Q: What does HSE06 give for ZnBe4Te5 in Cmc21?
A: The calculated bandgap is 2.77 eV.

Task: estimate the HSE06 result for Ba3 Hf2 O7 in #139.
Answer: calculated bandgap 5.18 eV